Within DFT (r2SCAN), a Ti interstitial defect in 4H-silicon carbide (4H stacking, defect charge +2, 2 unpaired spins) is found to have a smallest eigenvalue of the on-site force-constant matrix of Ti of 25.7 eV/Å², an on-site force constant of Ti along the intermediate principal axis of 29.9 eV/Å² and an on-site spring constant k$_{max}$ of titanium in the direction of greatest stiffness of 29.9 eV/Å². Within hybrid DFT (HSE06), a substitutional Ti impurity at the Al site in wurtzite aluminum nitride [P6$_3$mc, no. 186] (zero net charge, N↑ − N↓ = 1) is found to have a smallest eigenvalue of the on-site force-constant matrix of Ti of 13.8 eV/Å², an on-site force constant of Ti along the intermediate principal axis of 14.2 eV/Å² and an on-site spring constant k$_{max}$ of titanium in the direction of greatest stiffness of 26.6 eV/Å².